Simulation summary

r2SCAN run on cobalt trichloride, neutral cobalt-site vacancy (V(Co)) in a sheet, 32-site supercell finished: ionisation energy = 7.3 eV
EV93 run on KNaHg2Br6 (#148) (remark: doubtful) finished: hole eff. mass (directional harmonic avg.) = 1.927 mₑ
PBEsol run on MnSn (P6/mmm), (10-11) surface, 10.6 Å film finished: magnetic moment = 1.2 μ_B/atom
PBEsol run on Y2Rh3Ge (R-3m), Si substituting for Ge, 1 in 4 finished: density of states within about 0.4 eV of the Fermi energy = 0.527 states/eV per atom
BEEF-vdW run on Hf3Si2 (#127) finished: density of states within about 0.2 eV of the Fermi energy = 0.701 states/eV per atom
r2SCAN+D3(BJ) run on yttrium selenide fluoride (#194), substitutional bismuth on the selenium site (Bi(Se)), 1 out of 18 finished: net μ_spin per cell = 1 μ_B, largest local spin magnetic moment μ_spin = 0.414 μ_B
PET-OMat-S (machine-learned potential) run on KFe2Se3 (#63) finished: cell volume per atom = 25 Å³/atom
MACE-MPA-0 (machine-learned potential) run on Hg3ZnS4 (#8) finished: frequency of the lowest Γ-point optical mode (negative values denote imaginary frequencies) = 25.14 cm⁻¹
r2SCAN run on CaFeNiAs2 (#119), (100) facet, 7.9 Å thick film (remark: not the ground state) finished: average distance from each atom to its closest neighbor = 2.450 Å, distance between the top and bottom atomic planes of the slab = 6.902 Å, minimum nearest-neighbour distance = 2.258 Å
r2SCAN run on MgPbGeSnSe4 (#74) finished: calculated density = 6.084 g/cc, average distance from each atom to its closest neighbor = 2.873 Å, unit-cell edge length a = 8.273 Å, lattice parameter b = 11.72 Å, lattice parameter c = 8.317 Å, mean nearest-neighbour (NN) distance of lead for a coordination number of 6 = 2.935 Å
r2SCAN run on Hf2RhAl3 (#166) finished: formation enthalpy = -0.7 eV per atom
LDA run on MgCu2SiS4 (#31), substitutional lead on the silicon site (Pb(Si)), 1 out of 4 (remark: doubtful: it includes the strain energy of another functional's geometry) finished: substitution energy E_sub = 2.2 eV
r2SCAN run on antiperovskite Cr3NAs, (100) facet, 10.5 Å thick film (remark: doubtful: the cells may be in different spin or electronic states, so their differences needn't come from the stated change) finished: work function = 3.2 eV
HSE06 run on Ta5Pd (#123), (110) facet, 9.3 Å thick film finished: work function = 4.7 eV
r2SCAN run on Rb2P2MnS6 (P21/c), (010) surface, 6.1 Å film finished: γ_surf = 0.1 J m⁻²
PET-OMat-S (machine-learned potential) run on Hf2Fe2Zn (P4/mbm), neutral Hf vacancy, 30-atom cell, from the pure elements finished: defect formation enthalpy ΔH_f = 2.2 eV